Computed values

crystal, space group, case, theory, result
Sr2IrNbO6, C2/m, -, PBEsol+DMFT at 600 K, "spectral weight on magnetic ions normalised to the total at the poorer edge of the DMFT energy gap, assigned 0 if there is no gap or a broad band sets it 0.00 %"
KTi4N5, R-3m, -, PBEsol+DMFT at 600 K, "spectral weight on magnetic ions normalised to the total at the poorer edge of the DMFT energy gap, assigned 0 if there is no gap or a broad band sets it 0.00 %"
Mn2Ge, P63/mmc, -, r2SCAN+DMFT at 600 K with a fixed double counting, "spectral weight on magnetic ions normalised to the total at the poorer edge of the DMFT energy gap, assigned 0 if there is no gap or a broad band sets it 0.00 %; average long-lived magnetic moment of the Mn atoms from DMFT 2.86 μB"
Ti3WN4, Pm-3m, -, r2SCAN+DMFT at 600 K, "spectral weight on magnetic ions normalised to the total at the poorer edge of the DMFT energy gap, assigned 0 if there is no gap or a broad band sets it 0.00 %"
Fe3GaSi2, P-3m1, "double counting: fixed, bands: pbesol, kelvin: 600", PBEsol+DMFT at 600 K with a fixed double counting, "spectral weight on magnetic ions normalised to the total at the poorer edge of the DMFT energy gap, assigned 0 if there is no gap or a broad band sets it 0.00 %"
Ca4Ni3C5, C2/m, -, PBEsol+DMFT at 600 K with a fixed double counting, "spectral weight on magnetic ions normalised to the total at the poorer edge of the DMFT energy gap, assigned 0 if there is no gap or a broad band sets it 0.00 %"
MgTi5N6, C2/m, -, r2SCAN+DMFT at 600 K, "spectral weight on magnetic ions normalised to the total at the poorer edge of the DMFT energy gap, assigned 0 if there is no gap or a broad band sets it 0.00 %"
CoMnO3, R-3, -, PBEsol+DMFT at 600 K, "spectral weight on magnetic ions normalised to the total at the poorer edge of the DMFT energy gap, assigned 0 if there is no gap or a broad band sets it 17 %; average long-lived magnetic moment of the Mn atoms from DMFT 2.96 μB"